- hafnium copper gallium carbide (Hf4CuGaC2) (P-6m2), Zn incorporated on the Cu sublattice, 1 in 4: MS0 (remark: doubtful: it includes the strain energy of another functional's geometry) substitution energy -0.3 eV
- strontium tin sulfide (SrSnS2) (P2_1/m), (010) face, 4.1 Å film: hybrid DFT (HSE06) (remark: doubtful: it includes the strain energy of another functional's geometry) surface energy γ 0.4 J m⁻²
- samarium thallium selenide (SmTlSe2) (R-3m), (11-20) face, 4.2 Å film: DFT (r2SCAN) maximum site-projected spin moment 5.089 μB
- BaPt4Al4 (I4/m), (100) surface, 8.7 Å film: DFT (PBEsol) surface energy γ 1.3 J m⁻²
- MoReS2Te2 (P3m1), Nb incorporated on the Re sublattice (site 1 of 2), 1 in 6: HSE06+D3(BJ) (remark: doubtful: it includes the strain energy of another functional's geometry) substitution energy -3.7 eV
- barium rhodium palladium antimonide (BaRhPdSb2), (100) film, about 9 Å thick (on the ordered crystal's own axes): DFT (r2SCAN) WF 3.9 eV
- WMo2Se4Te2, Bi substituting for Se (site 2 of 4) in a sheet, 1 in 12: MS0 net spin magnetization integrated over the cell 1 μB, maximum site-projected spin moment 0.246 μB
- Ta3V2C5, (100) film, about 9 Å thick ({211} on the underlying cubic axes), with W for the outermost Ta: v2-sregTM WF 4.6 eV
- Nb-Pt-Cu compound NbPtCu (P-6m2), neutral Pt vacancy, 36-atom cell: r2SCAN+SOC average DOS within approximately ±0.4 eV of the Fermi level 0.521 states/eV per atom
- SrNi2Ge (P63/mmc): vdW-DF-cx average DOS within approximately ±0.4 eV of the Fermi level 0.625 states/eV per atom
- V-Mn-Fe-Ga compound VMnFeGa (F-43m): r2SCAN+rVV10 (remark: doubtful: it includes the strain energy of another functional's geometry) ΔEf -0.2 eV per atom
- Mg-Ti-Ir-Pt compound MgTiIrPt (I-4m2): DFT (r2SCAN) ΔEf -0.9 eV per atom
- beta-TeI, Se incorporated on the Te sublattice (5-fold site), 1 in 12: TM (remark: doubtful: it includes the strain energy of another functional's geometry) substitution energy 0.2 eV
- Ti-Ru-Al compound Ti3Ru4Al (I4/mmm), (100) face, 4.3 Å film: DFT (r2SCAN) mean nearest-neighbour distance 2.478 angstrom, separation of the film's two opposite outermost atomic planes 2.158 angstrom, minimum atomic pair distance r_min 2.451 angstrom
- La-Pd-Ga compound LaPdGa (P-6m2): DFT (PBEsol) average DOS within approximately ±0.4 eV of the Fermi level 0.763 states/eV per atom
- ScAu3O6 (P-1), Pt substituting for Au (site 1 of 3), 1 in 9: hybrid DFT (HSE06) calculated electronic gap between occupied and empty levels 1.501 eV, net spin magnetization integrated over the cell 1 μB, maximum site-projected spin moment 0.540 μB
- Ni-Cu-Al compound NiCu2Al (P4/mmm): DFT (LDA) average DOS within approximately ±0.4 eV of the Fermi level 0.412 states/eV per atom
- Mg-La-Y compound Mg3La4Y (P4/mmm), Sr incorporated on the Y sublattice, 1 in 4: r2SCAN+D3(BJ)-ATM average DOS within approximately ±0.4 eV of the Fermi level 1.122 states/eV per atom
- ordered WS0.5SeTe0.5 (P3m1), neutral W vacancy (next to 3 Se and 3 Te), 24-atom cell: r2SCAN+rVV10 (remark: doubtful: the moment doesn't fit the electron count, so bands are partly filled on this k-mesh) net spin magnetization integrated over the cell 0.750 μB, maximum site-projected spin moment 0.117 μB
- Pd2TeSe6 (0001) surface (P-31m), 9.7 Å film: DFT (PBEsol) mean nearest-neighbour distance 2.560 angstrom, separation of the film's two opposite outermost atomic planes 7.495 angstrom, minimum atomic pair distance r_min 2.512 angstrom
- Ti-Ir-Co compound TiIrCo6 (P4/mmm), Pt incorporated on the Ir sublattice, 1 in 4: PBEsol+DMFT largest lasting magnetic moment of any d shell in the paramagnetic regime 0.439 μB, largest instantaneous d-electron local moment 1.606 μB
- Ti-Nb-Mo-Al compound Ti3NbMoAl3 (P4mm), Ge incorporated on the Al sublattice (next to 4 Al, 4 Nb and 4 Ti), 1 in 12: DFT (PBEsol) average DOS within approximately ±0.4 eV of the Fermi level 0.914 states/eV per atom
- yttrium silver hafnium sulfide (YAgHfS4) (Imma), Ta incorporated on the Hf sublattice, 12.5% Ta: HISS (remark: doubtful) calculated widest DOS gap near the Fermi level EF 1.311 eV
- InAl2As2Sb (P3m1): HSEsol calculated electronic gap between occupied and empty levels 0.078 eV
- CaPtF6 (R-3), Lu substituting for Ca, 1 in 4: DFT (LDA) (remark: doubtful: it includes the strain energy of another functional's geometry) substitution energy -0.6 eV
- gallium aluminum arsenide (Ga4Al3As7) (Imm2), neutral interstitial Al, 28-atom cell: DFT (PBEsol) (remark: doubtful) net spin magnetization integrated over the cell 0.285 μB, maximum site-projected spin moment 0.073 μB
- Sc5RhIn4 (P4/mmm): DFT (r2SCAN) (remark: doubtful) average DOS within approximately ±0.2 eV of the Fermi level 0.503 states/eV per atom, degree of spin polarisation around EF 29.67 %
- Sc-Zr-Rh compound Sc4ZrRh5 (P4/mmm), (101) face, 12.4 Å film: hybrid DFT (HSE06) (remark: doubtful: it includes the strain energy of another functional's geometry) surface energy γ 2.1 J m⁻²
- AlSiO3 (10-10) surface (P-31m), 12.3 Å film: r2SCAN+D4 surface energy γ 1.7 J m⁻²
- silver telluride (Ag2Te3) (Immm): MS-PBEl average DOS within approximately ±0.2 eV of the Fermi level 0.274 states/eV per atom
- SnGe4Si9 (R3m): TM average DOS within approximately ±0.4 eV of the Fermi level 0.090 states/eV per atom
- Ca2NCl (P6_3/mmc), neutral Cl vacancy, 32-atom cell, from the pure elements: MS1 (remark: doubtful: it includes the strain energy of another functional's geometry) defect formation enthalpy ΔHf 4.5 eV